r2SCAN+rVV10 predicts that Y$_6$PtTe$_5$ (space group #12) has a V$_{zz}$(Pt) of -8.08 ×10²¹ V/m² and an EFG asymmetry (Pt) of 0.14.
r²SCAN predicts that FeRuIr (space group #44) has a V$_{zz}$(Ir) of -4.52 ×10²¹ V/m², an EFG asymmetry (Ir) of 0.69, an Ir quadrupolar coupling constant C$_Q$ (absolute value) of 89.3 MHz and a highest Ir NQR frequency of 48.1 MHz.
r2SCAN+rVV10 gives ordered Mg$_{0.25}$Hg$_{0.5}$Cd$_{0.25}$Te (space group #121) a V$_{zz}$(Hg) of -0.66 ×10²¹ V/m² and an EFG asymmetry (Hg) of 0.00.
r²SCAN predicts that Y$_3$Ir$_2$Ga$_7$ (space group #65) has a V$_{zz}$(Ir) of -12.2 ×10²¹ V/m², an EFG asymmetry (Ir) of 0.44, an Ir quadrupolar coupling constant C$_Q$ (absolute value) of 240 MHz and a highest Ir NQR frequency of 124 MHz.
r²SCAN predicts that LaIrGeO (space group #129) has a V$_{zz}$(Ir) of 17.0 ×10²¹ V/m² and an EFG asymmetry (Ir) of 0.00.
r²SCAN gives LaAu$_3$In$_7$ (space group #167) a V$_{zz}$(Au) of -9.04 ×10²¹ V/m² and an EFG asymmetry (Au) of 0.44.
r²SCAN predicts that MoPdPt (space group #47) has a V$_{zz}$(Pt) of -4.74 ×10²¹ V/m² and an EFG asymmetry (Pt) of 0.51.
r²SCAN gives ScPt$_2$Zn$_2$Ga$_2$ (space group #166) a V$_{zz}$(Pt) of 7.70 ×10²¹ V/m² and an EFG asymmetry (Pt) of 0.00.
r²SCAN predicts that Sc$_3$IrC$_4$ (space group #71) has a V$_{zz}$(Ir) of 23.5 ×10²¹ V/m², an EFG asymmetry (Ir) of 0.20, an Ir quadrupolar coupling constant C$_Q$ (absolute value) of 464 MHz and a highest Ir NQR frequency of 233 MHz.
r²SCAN predicts that Rh$_6$PdPt (space group #123) has a V$_{zz}$(Pt) of 0.95 ×10²¹ V/m² and an EFG asymmetry (Pt) of 0.00.
r²SCAN gives Ca$_2$AuGe$_2$ (space group #12) a V$_{zz}$(Au) of 29.7 ×10²¹ V/m², an EFG asymmetry (Au) of 0.15, an Au quadrupolar coupling constant C$_Q$ (absolute value) of 393 MHz and a highest Au NQR frequency of 197 MHz.
r²SCAN gives NbAuZnGa (space group #47) a V$_{zz}$(Au) of 28.2 ×10²¹ V/m² and an EFG asymmetry (Au) of 0.17.
r²SCAN predicts that SrMnIrP$_2$ (space group #119) has a V$_{zz}$(Mn) of 1.61 ×10²¹ V/m².
r²SCAN predicts that Pb$_2$OsO$_5$ (space group #71) has a V$_{zz}$(Pb) of 4.13 ×10²¹ V/m², an EFG asymmetry (Pb) of 0.17, a V$_{zz}$(Os) of 6.77 ×10²¹ V/m², an EFG asymmetry (Os) of 0.69, an Os quadrupolar coupling constant C$_Q$ (absolute value) of 141 MHz and a highest Os NQR frequency of 75.8 MHz.
r²SCAN gives La$_5$Ir$_2$AgIn$_2$ (space group #127) a V$_{zz}$(Ir) of -30.7 ×10²¹ V/m², an EFG asymmetry (Ir) of 0.23, an Ir quadrupolar coupling constant C$_Q$ (absolute value) of 605 MHz and a highest Ir NQR frequency of 305 MHz.
r²SCAN predicts that LaPdPtSb$_2$ (space group #129) has a V$_{zz}$(Pt) of -5.63 ×10²¹ V/m² and an EFG asymmetry (Pt) of 0.00.
r²SCAN predicts that Ni$_2$AuIn (space group #119) has a V$_{zz}$(Au) of 7.60 ×10²¹ V/m², an EFG asymmetry (Au) of 0.00, an Au quadrupolar coupling constant C$_Q$ (absolute value) of 101 MHz and a highest Au NQR frequency of 50.3 MHz.
r²SCAN predicts that Mg$_4$AuZn$_3$ (space group #166) has a V$_{zz}$(Au) of 1.43 ×10²¹ V/m², an EFG asymmetry (Au) of 0.00, an Au quadrupolar coupling constant C$_Q$ (absolute value) of 18.9 MHz and a highest Au NQR frequency of 9.47 MHz.
r²SCAN predicts that La$_3$RuPt (space group #62) has a V$_{zz}$(Pt) of -16.8 ×10²¹ V/m² and an EFG asymmetry (Pt) of 0.13.
r²SCAN gives Rb$_3$Hg$_4$F$_{12}$ (space group #204) a V$_{zz}$(Hg) of 6.92 ×10²¹ V/m² and an EFG asymmetry (Hg) of 0.00.
r²SCAN gives Ca$_2$PtZn$_6$ (space group #164) a V$_{zz}$(Pt) of -0.64 ×10²¹ V/m² and an EFG asymmetry (Pt) of 0.00.
r²SCAN predicts that Ru$_3$Ir (space group #59) has a V$_{zz}$(Ir) of -1.98 ×10²¹ V/m², an EFG asymmetry (Ir) of 0.15, an Ir quadrupolar coupling constant C$_Q$ (absolute value) of 39.0 MHz and a highest Ir NQR frequency of 19.6 MHz.
r2SCAN+U+rVV10 gives HgVSbCl6 (space group P312) a V$_{zz}$(Hg) of -2.21 ×10²¹ V/m², an EFG asymmetry (Hg) of 0.00, a Hg quadrupolar coupling constant C$_Q$ (absolute value) of 20.7 MHz and a highest Hg NQR frequency of 10.3 MHz.
r²SCAN gives CrRh4Pt4 (space group I4/mmm) a V$_{zz}$(Pt) of -1.65 ×10²¹ V/m² and an EFG asymmetry (Pt) of 0.97.